r2SCAN with HSE06 band edges run on Y5Si3/Si(111) Schottky junction, with Sb segregation (remark: this method failed its lab check) finished: electron barrier = 0.31 eV, hole barrier = 0.81 eV